formula & space group & system & functional & remark & structural energy difference relative to the R$\bar{3}$c form [meV atom⁻¹] \\
\hline
rhombohedral LaGaO3 & R-3c & started as R3c & SevenNet-l3i5 (machine-learned potential) & - & 0.00 \\
beta-Ga$_2$O$_3$ & - & - & MACE-MPA-0 (machine-learned potential) & - & -28.20 \\
monoclinic LiNbO$_3$ & C2/m, monoclinic & - & GGA-PBEsol & doubtful: it includes the strain energy of another functional's geometry & 18.47 \\